Within HSE06, triclinic Zn₁₅SnTa₈N₂₄ (P1, #1) is found to have a magnetization M of 0.00 μB/atom. cubic MgPt₂ (Fd-3m, #227) was studied in r2SCAN, where its magnetization M equals 0.00 μB/atom.